Simulation summary

Within r2SCAN+U+rVV10, GeI₈Mn₃ in R3̄m, No. 166 is found to have a magnitude of ms(Mn) with SOC of 4.63 μB. CsNpO₅Sr₂ in Immm, No. 71 was studied in r2SCAN+U, where its magnitude of ms(Np) with SOC equals 1.72 μB. MnTiTe4 in P2/m was studied in r2SCAN+rVV10, where its magnitude of ms(Mn) with SOC equals 3.66 μB, its magnitude of ms(Ti) with SOC equals 0.21 μB and its net spin magnetic moment including spin–orbit interaction equals 3.34 μB per formula unit. Within DFT (r2SCAN), EuAg4Sb2 in R-3m is found to have a magnitude of ms(Eu) with SOC of 6.81 μB and a net spin magnetic moment including spin–orbit interaction of 6.94 μB per formula unit. NpO₆PaRb in Imma, No. 74 was studied in DFT (r2SCAN), where its magnitude of ms(Np) with SOC equals 0.95 μB. Ce₂N₆PuSr₃ in C2/m, No. 12 was studied in DFT (r2SCAN), where its magnitude of ms(Pu) with SOC equals 3.44 μB and its net spin magnetic moment including spin–orbit interaction equals 3.83 μB per formula unit. Within DFT (r2SCAN), Fe4Pt5Al in P4/mmm is found to have a magnitude of ms(Fe) with SOC of 3.30 μB and a net spin magnetic moment including spin–orbit interaction of 14.36 μB per formula unit. Within r2SCAN+rVV10, Cl₆KReTl in P3̄1c, No. 163 is found to have a magnitude of ms(Re) with SOC of 1.77 μB. Na4NpO5 in I4/m was studied in r2SCAN+U, where its magnitude of ms(Np) with SOC equals 0.93 μB. Within DFT (r2SCAN), CrTe₄Ti₂ in C2/m, No. 12 is found to have a magnitude of ms(Cr) with SOC of 3.63 μB, a magnitude of ms(Ti) with SOC of 1.04 μB and a net spin magnetic moment including spin–orbit interaction of 6.03 μB per formula unit. Within r2SCAN+U, Cl₆LiPuSn in P3̄1c, No. 163 is found to have a magnitude of ms(Pu) with SOC of 4.56 μB and a net spin magnetic moment including spin–orbit interaction of 4.85 μB per formula unit. Ba₂O₆PaZr in P4/mmm, No. 123 was studied in DFT (r2SCAN), where its magnitude of ms(Pa) with SOC equals 0.50 μB and its net spin magnetic moment including spin–orbit interaction equals 0.70 μB per formula unit. Zr3TeI7 in P3m1 was studied in r2SCAN+rVV10, where its magnitude of ms(Zr) with SOC equals 0.60 μB and its net spin magnetic moment including spin–orbit interaction equals 3.00 μB per formula unit. Within DFT (r2SCAN), SrPdIO6 in C2 is found to have a magnitude of ms(Pd) with SOC of 0.55 μB. Within DFT (r2SCAN), La2YAu in P4mm is found to have a magnitude of ms(Y) with SOC of 0.21 μB. Fe4RhAu in F-43m was studied in DFT (r2SCAN), where its magnitude of ms(Fe) with SOC equals 2.89 μB, its magnitude of ms(Rh) with SOC equals 0.77 μB and its net spin magnetic moment including spin–orbit interaction equals 12.04 μB per formula unit. K2MnZr2Te6 in C2/m was studied in r2SCAN+rVV10, where its magnitude of ms(Mn) with SOC equals 4.43 μB. Within r2SCAN+rVV10, CePu₃Se₈Tl₄ in R3̄m, No. 166 is found to have a magnitude of ms(Ce) with SOC of 1.00 μB and a magnitude of ms(Pu) with SOC of 4.66 μB. HfTiMnCo in P4mm was studied in DFT (r2SCAN), where its magnitude of ms(Ti) with SOC equals 0.20 μB and its magnitude of ms(Co) with SOC equals 1.11 μB. K2Sr2NpO6 in C2/m was studied in r2SCAN+U, where its magnitude of ms(Np) with SOC equals 0.99 μB and its net spin magnetic moment including spin–orbit interaction equals 0.95 μB per formula unit. Within r2SCAN+rVV10, Cl₈Pb₂Ru in C2/m, No. 12 is found to have a magnitude of ms(Ru) with SOC of 1.23 μB. CaNiNpO₆ in C2/c, No. 15 was studied in r2SCAN+U, where its magnitude of ms(Ni) with SOC equals 0.98 μB. La₂O₂Sb₂TiZn in P4̄m2, No. 115 was studied in DFT (r2SCAN), where its magnitude of ms(Ti) with SOC equals 0.99 μB. Within DFT (r2SCAN), Ce2OsRhAs2O2 in P-4m2 is found to have a magnitude of ms(Ce) with SOC of 0.72 μB.